Calculations on the (511) surface of Mg9Be in Pmmn with r²SCAN yield a work function Φ of 3.79 eV.
Calculations on the (010) face of Re<sub>2</sub>CsO<sub>6</sub> in #65 with r²SCAN yield a work function Φ of 1.40 eV.